Computed values

Crystal; Symmetry; System; Method; Result
C13H10CdFNO5 (-111); P-1, No. 2; outermost layer O (out of C2O2), subsurface CHO (out of C2H5O2F), CH4OF (out of C2H5O2F), C2O (out of C2O2) and 2 C; r²SCAN+rVV10; "filled surface states above valence top 0.81 eV; tensile surface stress averaged over directions 0.0 N/m"
zircon-type yttrium orthovanadate (110); -; outermost layer 2 O, subsurface YV; DFT-r2SCAN; outer atoms move out from slab middle (O) 0.04 Å